First-principles data

Calculations on a Ca substitutional on Ba (Ca_Ba) in NiAs-type BaO (1 of 18 replaced) with SevenNet-l3i5 (machine-learned potential) yield a substitution energy of -0.1 eV. Calculations on Mo₂P₃ [P6̄m2] with HISS yield a density of states N(E) averaged over approximately E_F ± 0.4 eV of 0.147 states/eV per atom. Calculations on a neutral Ga-on-Al antisite (10-fold site) in Ca2Ga2Al5 [P4/mmm] (36-atom cell) with r²SCAN yield a density of states N(E) averaged over approximately E_F ± 0.4 eV of 0.304 states/eV per atom. With PBEsol, we obtain for Sc₄Pb₃Ge₅ [Cm] a density of states N(E) averaged over approximately E_F ± 0.4 eV of 0.497 states/eV per atom, a shear modulus (VRH average) of 42.45 GPa, a VRH Young's modulus of 107.3 GPa, a highest Gamma-point phonon wavenumber of the calculated cell of 235.5 1/cm, a mixing energy relative to ScGe₂ and ScPb₂ in the Cmcm structure of 99.81 meV per atom and a Poisson's ratio ν_H in the Hill approximation of 0.264. Calculations on a P substitutional on O (P_O) (site 10 of 10) in BaTa₆O₁₆ [Amm2] (x_P = 3.12%) with OFR2 yield a total spin moment per cell of 1 Bohr magnetons and a maximum local spin moment of 0.365 Bohr magnetons. Calculations on a W substitutional on Zr (W_Zr) (site 1 of 2) in ZrCo₃B₂ [R3̄m] (1 of 6 replaced) with optB88-vdW yield a density of states N(E) averaged over approximately E_F ± 0.4 eV of 0.517 states/eV per atom. With LDA, we obtain for Pt₁₆BiSb [C2/m] (remark: doubtful: it includes the strain energy of another functional's geometry) a mixing energy relative to Pt₈Sb and Pt₈Bi in the I4/mmm structure of 0.977 meV per atom. Calculations on the (100) face of Ba₂InO₃F [P4/nmm] (slab thickness = 8.3 Å) with r²SCAN yield a surface energy per unit area of 0.8 J m-2. Calculations on an Ir substitutional on Co (Ir_Co) (6-fold site) in Hf₄Co₇Ge₆ [Im3̄m] (1 of 14 replaced) with PBEsol yield a density of states N(E) averaged over approximately E_F ± 0.4 eV of 0.495 states/eV per atom. With r²SCAN, we obtain for the neutral Ag vacancy (V_Ag) in Hf₂ZrAgN [P4/mmm] (periodic cell with 30 atoms) an avg. 1NN radial relaxation around the defect (+ outward, − inward) of -0.005 angstrom and a maximum host-atom displacement Δr_max of 0.537 angstrom. Calculations on N substituting for O (site 3 of 8) in NbTi3O8 [Cm] (1 in 24) with SevenNet-0 (machine-learned potential) yield a substitution energy of 2.6 eV. Calculations on the (110) face of ZrGeO₄ [I4₁/amd] (slab thickness = 7.1 Å) with PBEsol yield an ionisation energy of 7.7 eV. With r²SCAN, we obtain for EuFCl [P4/nmm] a maximum local spin moment of 6.593 Bohr magnetons. Calculations on Ruddlesden–Popper Sr₃Ti₂O₇ with HSE06 yield a computed maximum gap around the Fermi energy of 3.431 eV and a computed HOMO-LUMO gap of 3.431 eV. In experiments on it, the band gap is 3.2 eV (layered perovskite). With HSE06, we obtain for a neutral Mo interstitial in WMo3C2 [P2] (24-atom cell, from the pure elements) (remark: doubtful: it includes the strain energy of another functional's geometry) a defect formation energy of 6.0 eV. With SOGGA, we obtain for a (110)-oriented film of Zr₃Fe₂Cu (roughly 9 Å in thickness, outermost Cu sites occupied by Au) a density of states N(E) averaged over approximately E_F ± 0.2 eV of 0.837 states/eV per atom. Calculations on the (100) face of ordered Mg₀.₇₅Zn₀.₂₅O [Imm2] (slab thickness = 7.0 Å) with PBEsol yield a surface energy per unit area of 1.2 J m-2. Calculations on the (010) face of Cs₂TlAs [P2₁/m] (slab thickness = 7.5 Å) with r²SCAN yield an ionisation energy of 2.4 eV. Calculations on the (010) face of Mn₆Co₅Ga [Cmmm] (slab thickness = 18.1 Å) with HSE06 yield a computed energy gap of 0.0 eV. Calculations on a neutral S vacancy (next to 4 Cd) in Cd3Zn3S2Se4 [P3m1] (48-atom cell, from the pure elements) with PBEsol yield a defect formation energy of 2.6 eV. Calculations on a Zn substitutional on Ga (Zn_Ga) in Sc₄Au₂CuGa [R3̄m] (1 of 4 replaced) with r2SCAN+D3(BJ)-ATM+SOC yield a density of states N(E) averaged over approximately E_F ± 0.4 eV of 0.658 states/eV per atom. With MS-PBEl, we obtain for a Pb substitutional on In (Pb_In) (next to 4 P) in AgIn₃P₂Se₂ [P4̄m2] (1 of 12 replaced) (remark: doubtful: it includes the strain energy of another functional's geometry) a substitution energy of 1.5 eV. Calculations on the (110) face of YAg₂Al [Fm3̄m] (slab thickness = 11.9 Å) with HSE06 (remark: doubtful: it includes the strain energy of another functional's geometry) yield a surface energy per unit area of 1.2 J m-2. With PBEsol, we obtain for the (001) surface of α-cristobalite SiO2 [P41212] (10.6 Å film) a surface energy per unit area of 2.1 J m-2. In experiments on SiO2 (amorphous), the mean surface energy is 0.259 J/m² (296 K, heat of solution). With r2SCAN+rVV10, we obtain for the (001) face of VMo₂ [C2/m] (slab thickness = 8.7 Å) a workfunction of 4.7 eV. Calculations on a (110)-oriented film of CaLaS₂ (approximately 12 Å thick, {100} in cubic notation) with PBEsol yield an a of 5.728 angstrom, a b-axis length of 5.745 angstrom, a nearest-neighbor distance averaged over all atoms of 2.788 angstrom and an out-of-plane distance between the outermost atoms of 8.811 angstrom. Calculations on a 2D slab of HfZr₂S₆ [P3̄1m] (3L) with rev-vdW-DF2 yield an energy of cleavage of 0.3 J m-2. With r²SCAN, we obtain for AgAu5Ge2 [Amm2] (remark: doubtful: it includes the strain energy of another functional's geometry) a mixing energy relative to Ag₃Ge and Au₃Ge in the P63/mmc structure of -16.81 meV per atom. Calculations on ZnCd₅S₂SeTe₃ [Cm] with HSE06 yield a computed energy gap of 1.3 eV. Calculations on Pb substituting for Nb in Nb2C [P-3m1] (1 in 18) with HSE06 yield a density of states N(E) averaged over approximately E_F ± 0.4 eV of 0.291 states/eV per atom. Calculations on the (100) face of LiBaGaP₂ [C2/m] (slab thickness = 10.8 Å) with HISS+SOC yield a computed min. direct gap of 1.472 eV. Calculations on the (100) face of GdAlO₃ perovskite (slab thickness = 10.6 Å) with HSE06 yield an electron affinity of 2.3 eV.